At the r2SCAN+rVV10 level, a two-dimensional (2D) nanosheet of Sn4GeS5Se5 in Cm (2L) (remark: doubtful) shows a valence band maximum below the vacuum level of 6.61 eV.
At the MS0 level, a neutral W vacancy (next to 3 S and 3 Te) in WMoSTe3 in P3m1 (48-atom cell, from the pure elements) (remark: doubtful: it includes the strain energy of another functional's geometry) shows a ΔE_f of 3.09 eV.
According to DFT-HSE06, neutral interstitial copper (Cu_i) in InGaAl3As5 in Cm (30 atoms per supercell, pure elements as reference) (remark: doubtful: it includes the strain energy of another functional's geometry) has a ΔE_f of 2.12 eV.
According to DFT-r2SCAN, a neutral P-on-Ni antisite in MgNi4P2 in P42/mnm (28-atom cell, from the pure elements) has a ΔE_f of 1.61 eV.
At the HISS level, the (10-10) facet of La6GaSb2 in P-62m (slab thickness = 14.7 Å) shows a computed band gap of 0.00 eV.
According to DFT-r2SCAN, Ta2NbRu4Co5 in Pm has a density of states within about 0.4 eV of the Fermi energy of 0.964 states/eV per atom.
According to DFT-HSE06, the (11-20) surface of Li2BaSrBi2 in P-3m1 (4.9 Å film) has a mean nearest-neighbor separation of 2.953 angstrom, a slab thickness d between the centres of the outermost atoms of 2.772 angstrom and a minimum distance between any two atoms of 2.796 angstrom.
At the DFT-PBEsol level, Mg4YAg in Pmma shows a K_0 of 49 GPa.
At the DFT-HSE06 level, the (010) facet of Ga3NP2 in Imm2 (slab thickness = 16.4 Å) shows a computed direct band gap of 1.139 eV.
At the DFT-HSE06 level, Pd substituting for Al in beta-Al2TiO5 in Cmcm (25% Pd) shows a cell parameter a of 3.698 angstrom, a unit cell dimension b of 9.428 angstrom, a lattice constant c of 9.795 angstrom, a ⟨d⟩ from the doped site to its 6 NNs of 2.064 angstrom and a relative variation of the volume per atom of 5.630 %.
At the TM level, PdGa4Al in I4/mcm (remark: doubtful) shows a density of states within about 0.4 eV of the Fermi energy of 0.261 states/eV per atom.
According to DFT-r2SCAN, the (10-10) facet of Ti3Pd4In2 in P-3m1 (slab thickness = 11.5 Å) has a density of states within about 0.2 eV of the Fermi energy of 0.768 states/eV per atom, a DOS spin polarization near E_F of 6.81 % and a largest local spin magnetic moment μ_spin of 0.962 Bohr magnetons.
According to DFT-HSE06, substitutional aluminum on the palladium site (Al_Pd) in L12 VPd3 (substitution level 1/24) (remark: doubtful: it includes the strain energy of another functional's geometry) has a substitution energy of -3.96 eV.
According to DFT-r2SCAN, TiCuAl in Amm2 has a density of states within about 0.4 eV of the Fermi energy of 0.513 states/eV per atom, a DOS spin polarization near E_F of -3.21 % and a largest local spin magnetic moment μ_spin of 1.198 Bohr magnetons.
According to r2SCAN+rVV10, a neutral vacant sulfur site (VS) (next to 3 Mo) in WMo3S4Te4 in Pmm2 (24-atom supercell) has a mean outward relaxation of the nearest neighbours around the defect of -0.026 angstrom and a maximum host-atom displacement Δr_max of 0.075 angstrom.
At the DFT (LDA) level, the (110) facet of chalcopyrite GaAlAs2 (slab thickness = 14.0 Å) shows a valence band maximum below the vacuum level of 5.20 eV.
At the DFT-r2SCAN level, DyCuSn in P6_3mc shows a volume per atom of 22.0 A^3/atom.
At the MS2 level, W substituting for Sn in fluorite-type PtSn2 in Fm-3m (1 in 16) (remark: doubtful: it includes the strain energy of another functional's geometry) shows a substitution energy of 2.56 eV.
At the DFT-PBEsol level, CrRh5 in P-62m shows a softest optical mode frequency at q = 0 (negative if unstable) of 158.0 cm-1.
According to DFT-r2SCAN, substitutional platinum on the copper site (PtCu) (next to 10 Co and 2 Cu) in Co3Cu2 in Cm (substitution level 1/12) has a density of states within about 0.4 eV of the Fermi energy of 0.758 states/eV per atom, a DOS spin polarization near E_F of -64.32 %, a net spin magnetization integrated over the cell of 34.01 Bohr magnetons and a largest local spin magnetic moment μ_spin of 1.983 Bohr magnetons.
At the BLYP level, the (100) facet of ZrPd6Au2 in C2/m (slab thickness = 8.4 Å) shows a computed band gap of 0.00 eV.
According to DFT-PBEsol, the (10-10) facet of PdPtSb2 in P-3m1 (slab thickness = 10.7 Å) has a work function φ of 4.56 eV.
According to DFT-PBEsol, the (10-11) surface of SrMg2P2O8 in P-3 (7.8 Å film) has an electron affinity of 2.08 eV.
According to DFT (LDA), a neutral vacant indium site (VIn) in Mg6In2N in Fm-3m (72-atom supercell) has a density of states within about 0.4 eV of the Fermi energy of 0.364 states/eV per atom.